DFT results

zinc-blende Si0.5Ge0.5 (F-43m, #216), (110) facet, 7.9 Å film, hydrogen-capped
functional: PBE
surface formation energy with respect to the bulk and H2 molecules: 0.228 J m-2

diamond-cubic Ge (Fd-3m), (001) surface, 5.8 Å film, hydrogen-capped
functional: PBE
surface formation energy with respect to the bulk and H2 molecules: 0.555 J m-2

hexagonal diamond Si, (10-10) facet, 16.7 Å film, hydrogen-capped
functional: LDA
remark: doubtful: it includes the strain energy of another functional's geometry
surface formation energy with respect to the bulk and H2 molecules: 0.015 J m-2

zinc-blende SiC, (110) facet, 7.7 Å film, hydrogen-capped
functional: PBEsol+D3
remark: doubtful: it includes the strain energy of another functional's geometry
surface formation energy with respect to the bulk and H2 molecules: 0.034 J m-2